Computed values

With r2SCAN on r2SCAN+rVV10 geometries, we obtain for a surface Hf atom (bonded to 6 O, and to N of the adsorbate; 1.8 Å below the adsorbate-free surface's top heavy atom; one of 2 alike) beside the adsorbed product of the step O-Hf(NMe2)3* + O3 → O-Hf(NMe2)2(NMeCH2-OOOH)* (earlier: Hf(NMe2)4 binds at O-H and loses NMe2 as HNMe2) on hydroxylated monoclinic HfO2(-111) surface (2.3 terminal OH/nm², 2.3 bridging OH/nm²) (adsorption density 0.76 nm⁻²) (remark: the product may have lower forms) a Bader charge of Hf (ground state) of 2.65 e and a Bader charge of Hf (with the core hole, counting its charge) of 2.77 e.